Computed values

Formula, Symmetry, System, Functional, Remark, Result
O interstitial in amorphous InGaZnO₄, -, "at a site where it rests at charge 0 as a peroxide ion, with O bonded to Ga at 1.85 Å, In at 2.28 Å, In at 2.29 Å, and O bonded to Zn at 1.96 Å, In at 2.22 Å", DD-PBE0, "a learned potential made the glass; not checked against measurements, and a related check on crystals missed; a single hole may be bound too weakly; one site in one model", correlation energy U -0.94 eV
alpha-quartz SiO2, P3221, "Nb on Si's site, charge -1, spin 1, about C2 symmetry, nucleus: O with 1 Si at 1.58 Å and 1 Nb at 1.97 Å, 1.97 Å from the atom with the most spin, mean of 2 alike", DD-PBE0 on HSE06 geometries, -, "¹⁷O hyperfine coupling (A_xx + A_yy + A_zz)/3 3.18 MHz; oxygen-17 anisotropic hyperfine constant b, defined by A∥ = a + 2b -1.82 MHz; C_Q(¹⁷O) -2.77 MHz; Voronoi spin population of the atom 0.078 electrons"
monoclinic HfO2, P21/c, "S on O's site, on the O site with 3 Hf neighbours at a mean 2.08 Å, net spin 0 μB at charge +8 and 1 μB at charge +7", r2SCAN, it has rearranged away from the named sites; the same atoms are lower as another defect; one charge is never the lowest (negative U); an unsure charge correction; such values missed their lab check, "Franck–Condon shift d_FC in charge state +7, from the geometry of charge state +8 2.72 eV"
clean (0001) surface of ruthenium, -, "reaction Hf(MeCp)2Me(OMe) → C14H19HfO* + H* (by C-H scission; Hf(MeCp)2Me(OMe) = methoxo(methyl)bis(methylcyclopentadienyl)hafnium) at a full inhibitor layer of acetylacetone (enol) (bound by Hacac → C5H7O2* + ½ H2; 2.5 per nm²), 1.57 nm² periodic slab model", r²SCAN+rVV10, not checked against measurements, "transition-state energy referenced to the reactants at infinite separation 0.70 eV; activation energy from the adsorbed state 1.71 eV; ΔE_TS = E_TS(with inhibitor) − E_TS(without inhibitor), best site on each surface 3.03 eV; energy change of reaction from isolated reactants to adsorbed products 0.42 eV"
corundum (Al₂O₃), -, "Oᵢ center, charge +2, spin 1, about C1 symmetry, nucleus: O with 4 Al at 1.88 to 2.02 Å, 3.48 Å from the atom with the most spin", HSE06, "a lower, rearranged state exists; the ground state is unsure", oxygen-17 hyperfine interaction tensor eigenvalue closest to zero -0.90 MHz; intermediate-magnitude principal value of the ¹⁷O hyperfine tensor -1.03 MHz; ¹⁷O principal hyperfine coupling constant (largest in magnitude) -7.61 MHz; A_iso^core(¹⁷O) 1.71 MHz
Sc-substituted polar orthorhombic ZrO₂ with Sc on 6.25% of cation sites and 1.56% of the O sites vacant to compensate it, -, "(111) epitaxial film, biaxial strain of -1%, alloy modelled by one Zr₃₀Sc₂O₆₃ SQS, spatially uniform switching via a tetragonal structure", LDA, not checked against measurements; probably an upper bound, "energy barrier to polarisation reversal, ΔE_b 24.1 meV per formula unit"